Simulation summary

According to ωB97M-V/SMD//B3LYP-D4 with 12 explicit outer waters, the dissociation of C2H3O3⁻ into H⁺ and C2H2O3²⁻ in water (ligand, in any protonation state: glycolate) (remark: the method's mean absolute error on like measurements is 1.1 log units) has a pKa value at 25 °C of 15.3 and a standard Gibbs free energy of reaction at 25 °C of 87.1 kJ mol⁻¹.
At the PBE0-D3(BJ)/SMD//B3LYP-D4 with 12 explicit outer waters level, the aqueous-phase conversion of [WO3(OH)]⁻ to [WO4]²⁻ with release of H⁺ (remark: the same calculation in ωB97M-V/SMD missed its lab check; the method's mean absolute error on like measurements is 2.2 log units) shows a pKa value at 25 °C of 3.4.
At the PBE0-D3(BJ)/SMD//B3LYP-D4 with no outer waters and a literature proton hydration energy level, the reaction [Zn(C2H3O2)(H2O)5]⁺ ⇌ [Zn(C2H3O2)(OH)(H2O)3] + H2O + H⁺ in aqueous solution (ligand, in any protonation state: acetate) (remark: the same calculation in ωB97M-V/SMD missed its lab check; the method's mean absolute error on like measurements is 4.1 log units) shows a pKa value at 25 °C of 10.2.
According to PBE0-D3(BJ)/SMD//B3LYP-D4 with no outer waters and a literature proton hydration energy, the reaction [Al(C2H6O7P2)(H2O)5]⁺ ⇌ [Al(C2H5O7P2)(H2O)4] + H2O + H⁺ in aqueous solution (ligand, in any protonation state: 1-hydroxyethane-1,1-diphosphonate) (remark: the same calculation in ωB97M-V/SMD missed its lab check; the method's mean absolute error on like measurements is 4.1 log units) has a pKa value at 25 °C of -0.6.
According to ωB97M-V/SMD//B3LYP-D4 with no outer waters and a literature proton hydration energy, the reaction [Cu(CH2N5)(H2O)5]⁺ ⇌ [Cu(CH2N5)(OH)(H2O)3] + H2O + H⁺ in aqueous solution (ligand, in any protonation state: 5-aminotetrazolate) (remark: this method missed its lab check; the method's mean absolute error on like measurements is 4.1 log units) has a pKa value at 25 °C of 5.0 and a standard Gibbs free energy of reaction at 25 °C of 28.7 kJ mol⁻¹.
At the ωB97M-V/C-PCM//B3LYP-D4 with no outer waters and a literature proton hydration energy level, the acid dissociation [Pb(H2O)6]²⁺ ⇌ [Pb(OH)(H2O)4]⁺ + H2O + H⁺ in water (remark: the same calculation in ωB97M-V/SMD missed its lab check) shows a pKa value at 25 °C of 1.1.
According to PBE0-D3(BJ)/SMD//B3LYP-D4 with 12 explicit outer waters, the aqueous equilibrium [Ce(H2O)8]³⁺ + H2O ⇌ [Ce(OH)(H2O)8]²⁺ + H⁺ (remark: the same calculation in ωB97M-V/SMD missed its lab check; the method's mean absolute error on like measurements is 2.2 log units) has a pKa value at 25 °C of 8.4.
According to PBE0-D3(BJ)/SMD//B3LYP-D4 with 12 explicit outer waters, [Ru(NO3)(H2O)5]²⁺(aq) ⇌ [Ru(NO3)(OH)(H2O)4]⁺(aq) + H⁺(aq) (ligand, in any protonation state: nitrate) (remark: the same calculation in ωB97M-V/SMD missed its lab check; the method's mean absolute error on like measurements is 2.2 log units) has a pKa value at 25 °C of 2.1.
According to ωB97M-V/SMD//B3LYP-D4 with 12 explicit outer waters plus a DLPNO-CCSD(T) correction found without them, the aqueous equilibrium [PdCl2(H2O)2] ⇌ [PdCl2(OH)(H2O)]⁻ + H⁺ (remark: the same calculation in ωB97M-V/SMD missed its lab check; the method's mean absolute error on like measurements is 1.9 log units) has a pKa value at 25 °C of 4.9.
At the ωB97M-V/SMD//B3LYP-D4 with no outer waters and a literature proton hydration energy level, the dissociation step [Cr(HO2)2(H2O)4]⁺ = [Cr(HO2)2(OH)(H2O)3] + H⁺ (aqueous) (ligand, in any protonation state: peroxide) (remark: this method missed its lab check; the method's mean absolute error on like measurements is 4.1 log units) shows a pKa value at 25 °C of 3.2 and a standard Gibbs free energy of reaction at 25 °C of 18.5 kJ mol⁻¹.
At the LC-ωPBE-D3(BJ)/SMD//B3LYP-D4 with no outer waters and a literature proton hydration energy level, the aqueous equilibrium [Mn(NH2OH)(H2O)5]²⁺ ⇌ [Mn(NH2OH)(OH)(H2O)4]⁺ + H⁺ (ligand, in any protonation state: hydroxylamine) (remark: the same calculation in ωB97M-V/SMD missed its lab check; the method's mean absolute error on like measurements is 4.1 log units) shows a pKa value at 25 °C of 8.5.
According to PBE0-D3(BJ)/SMD//B3LYP-D4 with 12 explicit outer waters, the aqueous equilibrium [Ir(OH)5(H2O)]²⁻ ⇌ [Ir(OH)6]³⁻ + H⁺ (remark: the same calculation in ωB97M-V/SMD missed its lab check; the method's mean absolute error on like measurements is 2.2 log units) has a pKa value at 25 °C of 13.6.
According to PBE0-D3(BJ)/SMD//B3LYP-D4 with 12 explicit outer waters, the dissociation of C4H5NO2 into H⁺ and C4H4NO2⁻ in aqueous solution (ligand, in any protonation state: succinimidate) (remark: the method's mean absolute error on like measurements is 1.6 log units; a structure keeps a stray imaginary mode) has a pKa value at 25 °C of 8.1.
According to PBE0-D3(BJ)/SMD//B3LYP-D4 with 12 explicit outer waters, the aqueous-phase conversion of [MoO3(H3SiO4)]⁻ to [MoO3(H2SiO4)]²⁻ with release of H⁺ (ligand, in any protonation state: silicate) (remark: the same calculation in ωB97M-V/SMD missed its lab check; the method's mean absolute error on like measurements is 2.2 log units) has a pKa value at 25 °C of 10.1.
At the r2SCAN-D4/SMD//B3LYP-D4 with 12 explicit outer waters level, the aqueous equilibrium [In(HO2)(H2O)5]²⁺ ⇌ [In(HO2)(OH)(H2O)4]⁺ + H⁺ (ligand, in any protonation state: peroxide) (remark: the same calculation in ωB97M-V/SMD missed its lab check; the method's mean absolute error on like measurements is 2.6 log units) shows a pKa value at 25 °C of 3.0.
At the ωB97M-V/SMD//B3LYP-D4 with 12 explicit outer waters level, the deprotonation of [Ru(C2H5O7P2)(H2O)4] to [Ru(C2H5O7P2)(OH)(H2O)3]⁻ and H⁺ in aqueous solution (ligand, in any protonation state: 1-hydroxyethane-1,1-diphosphonate) (remark: this method missed its lab check; the method's mean absolute error on like measurements is 1.6 log units) shows a pKa value at 25 °C of 4.5 and a standard Gibbs free energy of reaction at 25 °C of 25.5 kJ mol⁻¹.